DFT results

When stepped Mo(321) with one Mo atom at a depth of 4.0 Å replaced by C (C shifts off the site during geometry optimization) is calculated with r2SCAN+rVV10 on rescaled rev-vdW-DF2 geometries (remark: the same calculation in rev-vdW-DF2 missed its lab check on pure metals), the substitution energy of C for Mo (C referenced to gas-phase CH4 minus 2 H2, Mo to solid Mo) is 4.14 eV.
When an O vacancy with added 2 H (charge +4; 1.6 Å into the amorphous Al2O3 from the interface; nearest its centre are O at 1.3 Å, H at 1.4 Å and O at 1.8 Å) in a stack of a-Al2O3-coated a-InGaZn4O7 is calculated with PBEsol on HSE06 geometries (remark: atoms' shifts narrowly missed their lab check; one small model of the interface; includes a wider rearrangement of the stack; atoms move off their sites; the passivant doesn't stay bonded at the defect), the initial-state O 1s binding energy shift due to the defect, for a single atom 4.6 Å from the defect centre is 0.84 eV.
When the gas-phase dissociative electron attachment e⁻ + CoHF → CoH + F⁻ is calculated with CCSD(T)//ωB97X-D3(BJ) (remark: not checked against measurements; spin-contaminated), the thermodynamic threshold energy at 0 K is 1.84 eV.
When Ge2 Sr1 Zn2 (space group I4/mmm) (r²SCAN geometry) is calculated with PBEsol + Boltzmann transport with a constant mean free path (remark: the same calculation in r2SCAN missed its lab check), the nH(295 K) from the magnitude of the mean Hall coefficient is 1.68 ×10²² cm⁻³ and the Hall mobility at 295 K normalized to a 1 nm mean free path is 1.51 cm2/V·s.
When the reaction Ru(EtCp)2 → C14H17Ru* + H* (by C-H scission; Ru(EtCp)2 = bis(ethylcyclopentadienyl)ruthenium) at a full inhibitor layer of N,N-dimethylaniline (bound by PhNMe2 → C8H10N* + ½ H2; 1.9 per nm²) on clean (0001) facet of Ru (1.57 nm² supercell, gas pressure 10 Pa) is calculated with transition-state theory on rev-vdW-DF2//r2SCAN+rVV10 (remark: not checked against measurements; assumes that the H is carried off; with estimated vibrations), the log10(net TOF / s⁻¹) at 150 °C, without competing reactions is -9.2, the log10(net TOF / s⁻¹) at 250 °C, without competing reactions is -7.7 and the log10(net TOF / s⁻¹) at 350 °C, without competing reactions is -6.7.
We ran r2SCAN+rVV10 on the reaction Si-N + HCl → Si-Cl + H-N of one molecule with one Si-N bond in Si40O40N18C10H14 model of amorphous SiOCN with 11 at.% hydrogen (cleavage of one 1.72 Å bond selected for a low-lying TS, attacked Si coordinated to 1 O and 3 N, departing N to 1 H and 2 Si at 116° and 116° relative to the cleaved bond) (remark: not checked against measurements; the glass is a bond-switching model) and found that its energy of the molecular precursor state relative to the gas-phase molecule plus the empty glass is -0.56 eV.
We ran RPBE//rev-vdW-DF2 on the surface reaction CH3CCH2* → CH2CCH2* + H* on the Ni-terminated δ-Ni2Si(100) surface (axes b < a < c) and found that its forward activation barrier from the adsorbed reactant is 0.98 eV.
We ran DFT-r2SCAN on a free-standing (110) nanofilm (thickness 1.13 nm) of Mo1 Si2 (space group I4/mmm) (5-atomic-layer-thick film) (remark: not checked against measurements) and found that its excess energy with respect to bulk at 0 K is 0.338 eV atom⁻¹ and its surface excess energy based on nominal area at 0 K is 2.30 J/m².
When W on Ge's site in rutile GeO2 (space group P42/mnm) (in its lowest form at each charge) is calculated with DD-r2SCAN (remark: not checked against measurements), the minimum principal component of the elastic dipole tensor, charge state +2, Fermi level at the valence band maximum (positive for expansion) is 6.0 eV, the elastic dipole P_mid (intermediate eigenvalue, positive for outward expansion of the crystal), charge +2, EF = VBM is 13.7 eV and the largest principal value of the elastic dipole tensor in charge state +2 with the Fermi level at the VBM (positive for lattice expansion) is 17.0 eV.
We ran PBEsol with a finer k-mesh on r2SCAN+rVV10 geometries on a shorted parallel-plate capacitor made of (0001)-oriented WZ Ga0.67Sc0.33N and (111)-oriented, niobium-terminated NbN electrodes (film thickness 8 cation planes, less abundant cation ordered in zigzag chains, rock-salt-structured NbN strained in-plane to match the film, atomically sharp interfaces, single-domain state) (remark: the same calculation in HSE06 missed its lab check; the electrode is strained by up to 6.2%) and found that its Φn (P pointing away from the interface) is 1.02 eV, its Schottky barrier for electrons ΦBn (P toward the contact) is 0.85 eV, its hole barrier height for polarization directed away from the interface is 2.04 eV and its p-type SBH (polarization into the interface) is 2.20 eV.
When the reaction CCCHCCC* → CCHCC* + C2* on Al/Ir-terminated IrAl(110) is calculated with optB88-vdW//rev-vdW-DF2 (remark: the same calculation in rev-vdW-DF2 missed its lab check), the forward activation barrier from the adsorbed reactant is 1.49 eV.
We ran ωB97M-V//ωB97X-D3(BJ) on gaseous AlMeI2 (name: diiodo(methyl)aluminium) and found that its iodine 5p content of the orbital vacated by vertical electron removal is 99 % and its r.m.s. radius of the orbital that loses an electron on vertical ionisation is 2.5 Å.
When gaseous Si(SiH3)3⁺ (singlet, cation of: tris(silyl)silicon) is calculated with ωB97X-D3(BJ), the Si-Si distance (center to ligand) is 2.343 Å, the smallest Si-Si-Si angle (at the central atom) is 119 degrees and the largest Si-Si-Si angle (at the central atom) is 120 degrees.
When imidazole adsorbed on bare Cu(111) (0.88 nm² cell) is calculated with optB88-vdW//r2SCAN+rVV10 (remark: not checked against measurements), the energy of molecular adsorption, with negative values meaning bound is -0.88 eV.
We ran r2SCAN + Boltzmann transport on delta-AuSn (remark: this method missed its lab check) and found that its a-axis phonon-limited resistivity at 373 K is 13.5 uOhm cm, its phonon-limited electrical resistivity along c at 373 K is 18.7 uOhm cm and its average electrical resistivity over crystal directions at 373 K, phonon scattering only is 14.9 uOhm cm.
When a La substitutional on Hf (LaHf) in Hf1 O4 Zr1 (space group Pc) (polar orthorhombic phase, Hf and Zr in alternate (001) planes, charge +2, spin 3/2, about C1 symmetry, nucleus: Hf with 7 O at 2.01 to 2.20 Å, 2.19 Å from the atom with the most spin) is calculated with DD-PBE0 on HSE06 geometries (remark: a lower, rearranged state exists; the defect's images may have set the spin's place), the Voronoi atomic spin population ρ is -0.023 electrons.
When CH3OH* + Cl* → CH3O* + HCl* on Ni(111) is calculated with RPBE//rev-vdW-DF2, the activation energy Ea (reference: reactants adsorbed separately) is 1.32 eV.
We ran DFT-HSE06 on fluorine incorporated in place of oxygen in an amorphous InGaZnO4 network quenched at 270 kelvin per picosecond (O site with d(O–Ga) = 1.89 Å and d(O–Zn) = 2.04, 2.04, 2.10 Å in the defect-free cell, εF at CBM, μ = ½E(F2) and ½E(O2)) (remark: a learned potential made the glass; not checked against measurements; one site in one model; may include the glass's own relaxation; includes a lasting rearrangement of the glass) and found that its charged-state formation energy (q = -1) is 0.18 eV.
We ran a collision-limit estimate on PBE0-D3(BJ) on the gas-phase reaction SnH3(OH) → SnH2(OH) + H (remark: not checked against measurements) and found that its maximum possible log10 k∞ at 200 °C, k∞ in s⁻¹ is -16.1, its maximum possible log10 k∞ at 300 °C, k∞ in s⁻¹ is -10.4 and its maximum possible log10 k∞ at 400 °C, k∞ in s⁻¹ is -6.3.
When gaseous SiH3N(C(CH3)(NCH(CH3)2))(CH(CH3)2) (10 Pa in 100 Pa N2) is calculated with unimolecular rate theory on ωB97M-V//PBE0-D3(BJ) (remark: this method missed its lab check on main-group rates; faster routes may be missing), the lg(k_upper / s⁻¹) at 100 °C, one-step unimolecular decomposition, sum over channels is -17.8, the lg(k_upper / s⁻¹) at 200 °C, one-step unimolecular decomposition, sum over channels is -10.1, the lg(k_upper / s⁻¹) at 300 °C, one-step unimolecular decomposition, sum over channels is -5.0, the lg(k_upper / s⁻¹) at 400 °C, one-step unimolecular decomposition, sum over channels is -1.5 and the T at which k_uni,max = 0.01 s⁻¹ (upper bound, all one-step unimolecular decomposition channels) is 380 °C.
When wurtzite AlN with Be on 12.5% of the cation sites and compensating vacancies on 4.17% of the N sites (stress-free, Al42Be6N46 SQS supercell, one configuration) is calculated with DFT-PBEsol (remark: the same calculation in r2SCAN+rVV10 missed its lab check), the squared thickness-mode coupling factor k_t² is 7.6 %.
When the reaction NbH2(Cp)* → NbH2* + (Cp)* on Si-terminated NbSi2(10-12) is calculated with RPBE//rev-vdW-DF2 (remark: this method puts whole depositions too far uphill; the surface itself rearranges), the reaction energy for separately adsorbed reactants and products is 1.97 eV.
We ran RPBE at r2SCAN's lattice on interstitial O neighboring a substitutional C dopant (O_{i}–C_{Si}) in c-Si (Cs geometry, charge q = 0) and found that its mean O–Si distance over 2 neighbors of the defect O atom in a 64-site cell with one k-point is 1.634 Å and its mean C–Si distance over 4 neighbors of the defect C atom in a 64-site cell with one k-point is 2.004 Å.
When an isolated F⁰–Ba⁰ atom pair (lowest electronic state found, relative to the separated-atom limit) is calculated with scalar-relativistic LDA (remark: not checked against measurements), the pair potential V(r) at r = 0.5 Å is 950.5 eV, the pair potential V(r) at r = 0.6 Å is 547.3 eV, the pair potential V(r) at r = 0.7 Å is 336.4 eV, the pair potential V(r) at r = 0.8 Å is 204.4 eV, the pair potential V(r) at r = 0.9 Å is 120.8 eV and the pair potential V(r) at r = 1 Å is 70.31 eV.